| compound | system | functional | remark | ²⁷Al quadrupolar coupling constant [MHz] | Voronoi atomic spin population ρ [electrons] |
|---|---|---|---|---|---|
| α-Al2O3 | P_Al, charge +1, spin 1/2, about C3 symmetry, nucleus: Al with 6 O at 1.82 to 2.11 Å, 3.42 Å from the atom with the most spin, mean of 3 alike | r2SCAN on HSE06 geometries | this charge is never the stable one | 4.61 | 0.003 |